formula & symmetry & system & method & remark & result \\
\hline
m-ZrO$_2$ & - & H-Ta pair ($\mathrm{H_{i}}$–$\mathrm{Ta_{Zr}}$), charge +1, spin 1/2, about C1 symmetry, nucleus: Zr with 7 O at 2.05 to 2.26 Å, 3.54 Å from the atom with the most spin & HSE & not checked against measurements; this charge is never the stable one & quadrupole coupling eQVzz/h of ⁹¹Zr -22.0 MHz; field-gradient asymmetry η 0.28 \\
ordered Hf$_{0.5}$Zr$_{0.5}$O$_2$ & #7 & W-N pair ($\mathrm{W_{Hf}}$–$\mathrm{N_{O}}$), polar orthorhombic phase, Hf and Zr in alternate (001) planes, charge -1, spin 1, on the O site with 2 Hf and 2 Zr at a mean 2.19 Å, about C1 symmetry, nucleus: Zr with 6 O at 2.07 to 2.27 Å and 1 N at 2.09 Å, 3.4 Å from the atom with the most spin & PBEsol on HSE06 geometries & not checked against measurements & quadrupole coupling eQVzz/h of ⁹¹Zr 28.5 MHz \\